Calculated properties

## the fcc Ir(111) / 6.9 S atoms per nm² / fcc Ir(111) junction, listed from the bottom up, close-packed rows parallel, the two leads twinned
RPBE results
remark: the same calculation in r2SCAN missed its lab check; an idealized interface; the parted faces rebuild
separation energy per unit area at the weakest plane: 1.58 J/m2

## Σ31 (651)[-111] symmetric tilt grain boundary in fcc Cu
RPBE results
remark: not checked against measurements
ideal work of separation: 2.08 J/m2

## Σ55 (9-52)[11-2] symmetric tilt grain boundary in bcc W
PBEsol results
remark: not checked against measurements
ideal work of separation: 5.21 J/m2

## body-centred cubic Mo(110) / F / body-centred cubic Mo(110) stack with F at 3.6 × 10¹⁴ cm⁻², bottom layer named first, in-plane close-packed directions parallel
r2SCAN results
remark: this method missed its lab check; an idealized interface
separation energy per unit area at the weakest plane: 4.08 J/m2

## (431)[$\bar{1}$11] Σ13 symmetric tilt GB in CsCl-structured RhAl
RPBE results
remark: not checked against measurements
ideal work of separation: 2.33 J/m2

## Σ89 (850)[001] symmetric tilt grain boundary in fcc Rh
r2SCAN results
remark: not checked against measurements
ideal work of separation: 3.91 J/m2

## Σ13 (0001) twist grain boundary in hcp Ru
PBEsol results
remark: not checked against measurements
ideal work of separation: 4.86 J/m2

## Σ5 (740)/(810)[001] asymmetric tilt grain boundary in diamond-cubic Si
PBEsol results
remark: not checked against measurements
ideal work of separation: 2.72 J/m2